CoInSn4 (space group P4/mmm)
functional: HSE
near-Fermi-level density of states (DOS, window half-width ≈ 0.2 eV): 0.579 states/eV per atom

Tl2TeS4 (space group I4/m)
functional: HSE
calculated VBM–CBM gap: 1.69 eV

Li2MgHgF6 (space group R3), uniaxial strain ∥ [0001]: +1%
functional: HSE
calculated smallest direct gap: 5.090 eV

selenium (space group P3121)
functional: OFR2
remark: doubtful: it includes the strain energy of another functional's geometry
relative total energy (C2/c phase taken as zero): -82.70 meV atom⁻¹

CdZnIn4O8 (space group R3m), biaxial ε∥ = +0.8%, (0001) plane
functional: M08-SO
calculated VBM–CBM gap: 4.75 eV

δ-tungsten mononitride
functional: r2SCAN+SOC
near-Fermi-level density of states (DOS, window half-width ≈ 0.2 eV): 0.510 states/eV per atom
Fermi velocity averaged over the Fermi surface: 6.854 10⁵ m/s

SrMoO4 (space group R-3m), on the lattice of SrUO4
functional: N12
remark: doubtful
orientationally averaged electronic relative permittivity εr,∞: 14.59
static refractive index n(0) averaged over directions: 3.820
observed: unstrained SrMoO4 (scheelite, I41/a): refractive index 1.94 (single crystal)

Sr2Bi2O7 (space group Imma), +0.5% biaxial strain in the (010) plane
functional: M08-SO
calculated smallest direct gap: 4.231 eV